{"compound": "WMoS4", "space_group": "P-6m2", "system": "P-6m2 order with 50% unlike pairs", "method": "BEEF-vdW", "remark": "doubtful: it includes the strain energy of another functional's geometry", "E_rel (reference: P-6m2 ordering, 0% unlike pairs) [meV per atom]": -1.594}